DFT results

Pd5Ti2 in C2/c | DFT-r2SCAN | free-carrier plasma frequency 2.55 eV | Fermi-surface rms average of v_F 2.27 ×10⁵ m/s | figure of merit ρ_0λ 19.1 ×10⁻¹⁶ Ω m² | smallest principal plasma frequency 2.32 eV | largest principal value of ω_p 2.82 eV | resistivity scaling figure of merit ρλ for the best axis 15.9 ×10⁻¹⁶ Ω m²
AlIrSr in P4/nmm | DFT-r2SCAN | free-carrier plasma frequency 3.38 eV | Fermi-surface rms average of v_F 5.31 ×10⁵ m/s | figure of merit ρ_0λ 24.0 ×10⁻¹⁶ Ω m² | smallest principal plasma frequency 1.90 eV | largest principal value of ω_p 3.92 eV | resistivity scaling figure of merit ρλ for the best axis 18.2 ×10⁻¹⁶ Ω m²